1T-TaS2 / r2SCAN+D3(BJ)-ATM / electronic density of states near the Fermi level (within about 0.4 eV): 0.461 states/eV per atom
La2Ir4CoAs3 (P-4m2), neutral As-on-Ir antisite defect (site 1 of 3), 30 atoms/cell / GGA-PBEsol / electronic density of states near the Fermi level (within about 0.4 eV): 0.565 states/eV per atom / near-EF spin polarization: -23.25 % / M_tot per cell: 5.726 Bohr magnetons / largest atomic spin magnetic moment: 1.613 Bohr magnetons